Formula	Space group	System	Theory	Result	observed
rhombohedral ordered In0.2Ga0.8P0.4As0.6	R3m	+2.4% biaxial (0001) strain at constant perpendicular cell length	HSE06	computed smallest direct gap 1.028 eV; energy relative to the unstrained cell 14.36 meV/atom; mean in-plane stress, positive in tension 3.952 GPa	-
rhombohedral ScMgAlO4	R3m	-	HSE12s	computed smallest direct gap 6.476 eV	-
wurtzite GaN	P63mc	-	GW (G0W0@PBEsol)	computed smallest direct gap 3.125 eV	band gap 3.45 eV (298 K, direct)
alpha-arsenic(III) telluride	C2/m	-1% (001) biaxial strain	DD-r²SCANH	computed smallest direct gap 0.737 eV	unstrained As2Te3 (monoclinic, C2/m): band gap 1.0 eV (0 K)